GaAl3As4 in P3m1, neutral Ga-on-As antisite (site 4 of 4), 32-atom cell; DFT (PBEsol); largest atomic spin magnetic moment 0.015 Bohr magnetons
Pd2AgSn2 in P-3m1; PET-OMat-S (machine-learned potential); isotropic shear modulus μ (Hill approximation) 23.89 GPa; E_VRH 65.96 GPa; elastic constant C11 116.6 GPa; elastic constant C12 81.47 GPa; elastic constant C13 66.51 GPa; elastic constant C33 174.0 GPa
Ga5AlN4P2 in R3; r2SCAN meta-GGA; calculated largest energy gap near the Fermi level 0.825 eV; calculated E_LUMO − E_HOMO 0.825 eV
HfMoPt4Si6 in Pm, neutral Si monovacancy (V_Si) (next to 2 Hf, 4 Pt and 2 Si), 24-atom cell; DFT-LDA; density of states N(E) averaged over approximately EF ± 0.4 eV 0.307 states/eV per atom
Mg14GaSn in P-6m2, neutral Mg monovacancy (V_Mg) (next to 1 Ga, 10 Mg and 1 Sn), 32-atom cell; r2SCAN meta-GGA; avg. 1NN radial relaxation around the defect (+ outward, − inward) -0.034 Å; largest displacement magnitude among host-lattice atoms 0.138 Å
(101) CsHS surface in I4/m, 6.0 Å film; AM05 (remark: doubtful: it includes the strain energy of another functional's geometry); surface energy σ 0.17 J m⁻²
(110) chalcopyrite CuBSe2 surface, 3.7 Å film; TASK; CBM depth below vacuum 3.20 eV
(11-20) InSiO3 surface in P-31m, 9.5 Å film; DFT-LDA; CBM depth below vacuum 5.06 eV
(110) MgScHfFe surface in P4mm, 10.8 Å film; DFT (PBEsol); surface energy σ 1.42 J m⁻²
Y2RhAl8 in P4/mmm; r2SCAN meta-GGA; density of states N(E) averaged over approximately EF ± 0.4 eV 0.271 states/eV per atom
(10-10) SrNiCu2Ga4 surface in R-3m, 3.6 Å film; DFT (PBEsol); density of states N(E) averaged over approximately EF ± 0.2 eV 0.564 states/eV per atom
Nb3AsTe3 in P6_3/m, Se at the Te position (Se_Te), 1 in 18; r2SCAN meta-GGA; substitutional energy -0.72 eV
ZnGa2Se4 in P-42m, Ge at the Ga position (Ge_Ga), 1 in 8; DFT (PBEsol) (remark: doubtful); M_tot per cell 0.482 Bohr magnetons; largest atomic spin magnetic moment 0.075 Bohr magnetons
MnCo2Se6 in C2/m; PBEsol+DMFT; largest persistent d-electron local moment in the paramagnet 3.096 Bohr magnetons; highest instantaneous on-site magnetic moment of the d electrons 3.343 Bohr magnetons
Ti2Pd2Ag, (100) film, about 15 Å thick (on the ordered crystal's own axes), with Au for the outermost Pd; PBEsol+DMFT; largest persistent d-electron local moment in the paramagnet 0.763 Bohr magnetons; highest instantaneous on-site magnetic moment of the d electrons 1.825 Bohr magnetons; m*/m_band 1.391
Hf6VSb2 in P-62m; r2SCAN meta-GGA; density of states N(E) averaged over approximately EF ± 0.4 eV 0.725 states/eV per atom; elastic constant C11 140.3 GPa; elastic constant C12 152.8 GPa; elastic constant C13 85.81 GPa; elastic constant C33 160.0 GPa; elastic constant C44 83.34 GPa
Y3CuO in Cmcm, neutral Y-on-Cu antisite, 30-atom cell; DFT (PBEsol); density of states N(E) averaged over approximately EF ± 0.4 eV 0.796 states/eV per atom
La4RuIr in Cmmm, (100) surface, 18.8 Å film; HSE06 hybrid DFT; calculated E_gap 0.00 eV
Mn2CoO6 in P-31m, freestanding sheet, 2 layers; HSE03 (remark: doubtful); net spin moment 0.56 μB per atom
(001) VW surface in Imma, 17.4 Å film; r2SCAN meta-GGA; surface energy σ 3.15 J m⁻²
(101) NiGe4 surface in P4/nbm, 7.6 Å film; r2SCAN meta-GGA (remark: doubtful); density of states N(E) averaged over approximately EF ± 0.2 eV 0.309 states/eV per atom
(010) Hf2CuGe surface in P2_1/m, 11.2 Å film; HSE06 hybrid DFT; work function 3.71 eV
PtNi3Si4 in P21/m, (001) surface, 11.3 Å film; HSE06 hybrid DFT; density of states N(E) averaged over approximately EF ± 0.2 eV 0.219 states/eV per atom
(110) Fe4ZnGa surface in C2/m, 3.5 Å film; r2SCAN meta-GGA; surface energy σ 2.45 J m⁻²